Calculations on K₃CrO₃F₃ (space group R3) with r2SCAN shifted to the HSE06 gap yield a refractive index at long wavelengths of 1.74, an electronic permittivity of 3.03, a refractive index at 589 nm of 1.80, a birefringence at long wavelengths of 0.220, a birefringence at 589 nm of 0.270 and a Abbe number of 15.

Calculations on K₄TlY₃O₈ (space group R3̄m) with r2SCAN shifted to the HSE06 gap yield a refractive index at long wavelengths of 1.89, an electronic permittivity of 3.57, a refractive index at 589 nm of 1.94, a birefringence at long wavelengths of 0.101, a birefringence at 589 nm of 0.118 and a Abbe number of 22.

With r2SCAN shifted to the HSE06 gap, we obtain for Ba₂CePaO₆ (space group Fm3̄m) a refractive index at long wavelengths of 2.03, an electronic permittivity of 4.13, a refractive index at 589 nm of 2.52, an onset of direct absorption at 1 per μm of 2.35 eV, a calculated onset above band gap of 0.00 eV and an onset of direct absorption at 10 per μm of 2.35 eV.

With r2SCAN shifted to the HSE06 gap, we obtain for Rb₂NaAlO₃ (space group C2/m) a refractive index at long wavelengths of 1.63, an electronic permittivity of 2.67, a refractive index at 589 nm of 1.66, a birefringence at long wavelengths of 0.019, a birefringence at 589 nm of 0.021 and a Abbe number of 42.

With r2SCAN+rVV10 shifted to the HSE06 gap, we obtain for Rb₂Er₂TeS₆ (space group C2/m) a refractive index at long wavelengths of 2.47, an electronic permittivity of 6.08, a refractive index at 589 nm of 2.71, a birefringence at long wavelengths of 0.232, a birefringence at 589 nm of 0.339 and a Abbe number of 6.6.

With r2SCAN+rVV10 shifted to the HSE06 gap, we obtain for C₁₀H₁₀CuN₄O₆ (space group P2₁/c) a refractive index at long wavelengths of 1.75, an electronic permittivity of 3.06, a refractive index at 589 nm of 1.78, a birefringence at long wavelengths of 0.350, a birefringence at 589 nm of 0.371 and a Abbe number of 31.

Calculations on RbSnAs (space group P3m1) with r2SCAN+rVV10 shifted to the HSE06 gap yield a refractive index at long wavelengths of 3.07, an electronic permittivity of 9.43, a refractive index at 589 nm of 3.54, a birefringence at long wavelengths of 0.285, a birefringence at 589 nm of 1.065 and an onset of direct absorption at 1 per μm of 0.90 eV.

With r2SCAN+rVV10 shifted to the HSE06 gap, we obtain for Fr₂NaNpCl₆ (space group Fm3̄m) a refractive index at long wavelengths of 1.68, an electronic permittivity of 2.82, a refractive index at 589 nm of 1.70, a Abbe number of 45, an onset of direct absorption at 1 per μm of 4.75 eV and a calculated onset above band gap of 1.00 eV.

With r2SCAN+rVV10 shifted to the HSE06 gap, we obtain for Fr₂HgCl₄ (space group I4/mmm) a refractive index at long wavelengths of 1.81, an electronic permittivity of 3.28, a refractive index at 589 nm of 1.86, a birefringence at long wavelengths of 0.001, a birefringence at 589 nm of 0.010 and a Abbe number of 20.

With r2SCAN+rVV10 shifted to the HSE06 gap, we obtain for NaRhBr₄ (space group C2/m) a refractive index at long wavelengths of 2.27, an electronic permittivity of 5.14, a refractive index at 589 nm of 2.49, a birefringence at long wavelengths of 0.146, a birefringence at 589 nm of 0.163 and an onset of direct absorption at 1 per μm of 2.60 eV.

With r2SCAN shifted to the HSE06 gap, we obtain for Ca₃Co(CN)₃ (space group P6₃/m) a refractive index at long wavelengths of 2.61, an electronic permittivity of 6.81, a refractive index at 589 nm of 3.28, a birefringence at long wavelengths of 0.631, a birefringence at 589 nm of 1.125 and an onset of direct absorption at 1 per μm of 2.15 eV.

Calculations on RbAgHCl₃ (space group C2/m) with r2SCAN+rVV10 shifted to the HSE06 gap yield a refractive index at long wavelengths of 1.71, an electronic permittivity of 2.94, a refractive index at 589 nm of 1.74, a birefringence at long wavelengths of 0.064, a birefringence at 589 nm of 0.070 and a Abbe number of 33.

With r2SCAN+rVV10 shifted to the HSE06 gap, we obtain for RbTlBr₂ (space group P4/mmm) a refractive index at long wavelengths of 2.07, an electronic permittivity of 4.28, a refractive index at 589 nm of 2.16, a birefringence at long wavelengths of 0.003, a birefringence at 589 nm of 0.007 and a Abbe number of 15.

With r2SCAN+rVV10 shifted to the HSE06 gap, we obtain for BaPdTe (space group P6₃/mmc) a refractive index at long wavelengths of 3.19, an electronic permittivity of 10.2, a refractive index at 589 nm of 3.84, a birefringence at long wavelengths of 0.544, a birefringence at 589 nm of 0.754 and an onset of direct absorption at 1 per μm of 0.86 eV.

Calculations on Rb₂CeCu₃F₁₂ (space group Cm) with r2SCAN shifted to the HSE06 gap yield a refractive index at long wavelengths of 1.57, an electronic permittivity of 2.46, a refractive index at 589 nm of 1.61, a birefringence at long wavelengths of 0.055, a birefringence at 589 nm of 0.043 and a Abbe number of 14.

With r2SCAN+U+rVV10 shifted to the HSE06 gap, we obtain for FeUCl₆ (space group C2/m) a refractive index at long wavelengths of 1.84, an electronic permittivity of 3.38, a refractive index at 589 nm of 1.87, a birefringence at long wavelengths of 0.081, a birefringence at 589 nm of 0.095 and a Abbe number of 30.

With r2SCAN+rVV10 shifted to the HSE06 gap, we obtain for PbOsCl₆ (space group C2/c) a refractive index at long wavelengths of 2.26, an electronic permittivity of 5.13, a refractive index at 589 nm of 2.28, a birefringence at long wavelengths of 0.105, a birefringence at 589 nm of 0.549 and an onset of direct absorption at 1 per μm of 1.71 eV.

With r2SCAN+rVV10 shifted to the HSE06 gap, we obtain for RaSr2Bi2 (space group P-3m1) a refractive index at long wavelengths of 2.88, an electronic permittivity of 8.28, a refractive index at 589 nm of 3.98, a birefringence at long wavelengths of 0.073, a birefringence at 589 nm of 0.680 and an onset of direct absorption at 1 per μm of 1.53 eV.

Calculations on Sr₄OCl₆ (space group P6₃mc) with r2SCAN+rVV10 shifted to the HSE06 gap yield a refractive index at long wavelengths of 1.74, an electronic permittivity of 3.01, a refractive index at 589 nm of 1.76, a birefringence at long wavelengths of 0.006, a birefringence at 589 nm of 0.006 and a Abbe number of 49.

With r2SCAN shifted to the HSE06 gap, we obtain for CsPb(CO₃)F (space group P6̄m2) a refractive index at long wavelengths of 1.79, an electronic permittivity of 3.19, a refractive index at 589 nm of 1.82, a birefringence at long wavelengths of 0.121, a birefringence at 589 nm of 0.129 and a Abbe number of 30.

With r2SCAN shifted to the HSE06 gap + spin-orbit coupling, we obtain for TlAgB2Cl8 (space group R-3) a refractive index at long wavelengths of 1.86, an electronic permittivity of 3.46, a refractive index at 589 nm of 1.89, a birefringence at long wavelengths of 0.003, a birefringence at 589 nm of 0.003 and a Abbe number of 39.

Calculations on NaCuRhF₆ (space group P4₂nm) with r2SCAN shifted to the HSE06 gap yield a refractive index at long wavelengths of 1.70, an electronic permittivity of 2.90, a refractive index at 589 nm of 1.77, a birefringence at long wavelengths of 0.045, a birefringence at 589 nm of 0.052 and a Abbe number of 11.

Calculations on Cs₂NbBr₄F₂ (space group C2/m) with r2SCAN+rVV10 shifted to the HSE06 gap yield a refractive index at long wavelengths of 1.75, an electronic permittivity of 3.08, a refractive index at 589 nm of 1.79, a birefringence at long wavelengths of 0.120, a birefringence at 589 nm of 0.145 and an onset of direct absorption at 1 per μm of 3.08 eV.

Calculations on MgSnVF₆ (space group P3̄1c) with r2SCAN+U shifted to the HSE06 gap yield a refractive index at long wavelengths of 1.63, an electronic permittivity of 2.65, a refractive index at 589 nm of 1.66, a birefringence at long wavelengths of 0.000, a birefringence at 589 nm of 0.000 and a Abbe number of 27.

With r2SCAN shifted to the HSE06 gap, we obtain for K3Hg2SbO6 (space group C2/m) a refractive index at long wavelengths of 1.95, an electronic permittivity of 3.82, a refractive index at 589 nm of 2.01, a birefringence at long wavelengths of 0.227, a birefringence at 589 nm of 0.256 and a Abbe number of 21.

Calculations on Na₂HfGeSe₄ (space group P2/m) with r2SCAN shifted to the HSE06 gap yield a refractive index at long wavelengths of 2.96, an electronic permittivity of 8.75, a refractive index at 589 nm of 3.86, a birefringence at long wavelengths of 0.646, a birefringence at 589 nm of 1.697 and an onset of direct absorption at 1 per μm of 1.96 eV.

Calculations on KHC₃O₂ (space group P2₁/c) with r2SCAN shifted to the HSE06 gap yield a refractive index at long wavelengths of 1.83, an electronic permittivity of 3.36, a refractive index at 589 nm of 1.96, a birefringence at long wavelengths of 0.498, a birefringence at 589 nm of 0.644 and a Abbe number of 5.8.

With r2SCAN shifted to the HSE06 gap, we obtain for LiGdNiPb (space group F4̄3m) a refractive index at long wavelengths of 4.77, an electronic permittivity of 22.7, a refractive index at 589 nm of 3.79, an onset of direct absorption at 1 per μm of 1.11 eV, a calculated onset above band gap of 0.67 eV and an onset of direct absorption at 10 per μm of 1.15 eV.

Calculations on SrAg₂ZrCl₈ (space group P1̄) with r2SCAN+rVV10 shifted to the HSE06 gap yield a refractive index at long wavelengths of 1.88, an electronic permittivity of 3.54, a refractive index at 589 nm of 1.93, a birefringence at long wavelengths of 0.077, a birefringence at 589 nm of 0.097 and a Abbe number of 21.

Calculations on KZnRuCl₆ (space group P312) with r2SCAN+rVV10 shifted to the HSE06 gap yield a refractive index at long wavelengths of 1.87, an electronic permittivity of 3.49, a refractive index at 589 nm of 2.16, a birefringence at long wavelengths of 0.084, a birefringence at 589 nm of 0.402 and an onset of direct absorption at 1 per μm of 2.07 eV.

With r2SCAN+rVV10 shifted to the HSE06 gap, we obtain for RbInPu₂Br₈ (space group P2/m) a refractive index at long wavelengths of 1.85, an electronic permittivity of 3.42, a refractive index at 589 nm of 1.91, a birefringence at long wavelengths of 0.133, a birefringence at 589 nm of 0.159 and an onset of direct absorption at 1 per μm of 2.82 eV.

Calculations on C₁₆H₂₂N₂O₅ (space group P1) with r2SCAN+rVV10 shifted to the HSE06 gap yield a refractive index at long wavelengths of 1.69, an electronic permittivity of 2.84, a refractive index at 589 nm of 1.72, a birefringence at long wavelengths of 0.240, a birefringence at 589 nm of 0.271 and a Abbe number of 27.